## bare Pt(111), F atom (bonded to Pt of the surface) of the adsorbed product of the step MoF6 → MoF5* + F*, coverage 0.94 per nm²
PBEsol ΔSCF on r²SCAN+rVV10 geometries results
remark: not checked against measurements; the program warned about the relaxation's electronic state; the product may have lower forms
F 1s binding energy shift relative to F bonded to Mo in gas-phase MoF₆ (work function of the adsorbate-free surface added): -5.79 eV

## solid Ga(iPr-guan)2H, molecular crystal, space group P21/c, Z = 4 in the primitive cell, hypothetical structure based on the Al analogue
rev-vdW-DF2 results
average Ga-N bond distance: 2.074 Å
shortest H···H contact between neighboring molecules: 2.13 Å
shortest intermolecular carbon–hydrogen contact distance: 2.78 Å
shortest C···C contact between neighboring molecules: 3.48 Å
shortest intermolecular gallium–carbon contact distance: 4.13 Å

## HfO₂:(Ca,Mo) in the polar Pca2₁ phase, on 3.12% and 3.12% of cation sites respectively, zero stress, single Hf₃₀CaMoO₆₄ SQS, homogeneous polarization switching via the tetragonal phase
HSE06 on r²SCAN+rVV10 geometries results
remark: not checked against measurements
ferroelectric switching barrier: 50.4 meV per formula unit

## OH-bearing amorphous Al₂O₃ in reconstructed form, with HF added at 3.6 per nm², recoil ejection of AlF from the surface, outward kick normal to the surface on all of AlF including shared ligands, 5 Al-O and 1 F-Al bonds to the surface, Al 3.63 Å below the highest atom, A = 1.11 nm², T = 0 K
HSE06 on r²SCAN geometries results
remark: not checked against measurements; a learned potential made the glass
energy cost of removing a neutral AlF group with both fragment and surface held rigid: 14.02 eV

## fluorine-on-oxygen substitutional defect in InGaZnO₄ (amorphous, low density, 5.24 g/cm³), O site, d(O–Ga) = 1.86, 1.90 Å and d(O–Zn) = 2.03, 2.27 Å in the pristine structure
DFT (r2SCAN) results
remark: a learned potential made the glass; not checked against measurements; one site in one model; one of its charges may have a lower form; the ion has left its site, so it's more like an interstitial near a neutral vacancy; includes a lasting rearrangement of the glass
(+/-) thermodynamic transition level below the conduction band edge: -0.55 eV

## acid attack by aqueous H₃O⁺ on Ge(OH)₃-OH that hydrolyzes its Ge-O bond, explicit solvation by 3 further H2O, 1 mol dm⁻³ etchant, by an associative mechanism
LC-ωPBE-D3(BJ)/SMD//B3LYP-D4 results
remark: this method missed its lab check; probably too high, as the hydronium must stay beside the bond
ΔG of the reactant complex vs. separated reactants (25 °C): 31.2 kJ/mol
relative Gibbs energy of TS1 (Ge-O bond forming and H transfer, 25 °C, separated reactants taken as zero): 50.8 kJ/mol
ΔG(separated reactants → intermediate adduct) at 25 °C: 49.5 kJ/mol
ΔG(separated reactants → TS2) for Ge–O bond cleavage with transfer of hydrogen at 25 °C: 50.9 kJ/mol
Gibbs free energy change from the separated reactants to the product complex at 25 °C: 29.2 kJ/mol

## freestanding (100)-oriented ZrO₂ thin film 6 cation layers thick, cut from the ferroelectric orthorhombic Pca2_1 phase, polar axis c, 1×2 cell, bare, doped with 1 N for O and 1 F for O per 51 Å² cell, dopants in the outermost cation layer
LDA on r²SCAN+rVV10 geometries results
remark: the same calculation in r2SCAN+rVV10 missed its lab check; the doped film is only metastable with the dopants in the middle
dopant segregation energy ΔE_seg from the middle of the film (negative when favoured): -0.856 eV per N

## hexagonal La₂O₃(0001) hydroxylated to 10.0 OH groups/nm², adsorbed product of the step O-Hf(C5H5)(NMe2)2* + H2O → O-Hf(C5H5)(NMe2)(OH)* + HNMe2 (earlier: HfCp(NMe2)3 binds at O-H and loses NMe2 as HNMe2), adsorption density 0.83 nm⁻²
r²SCAN on r²SCAN+rVV10 geometries results
remark: one of several forms of this termination; the surface is metastable, as it has a lower form; the product may have lower forms
ΔVL on adsorption with respect to the adsorbate-free substrate: 0.53 eV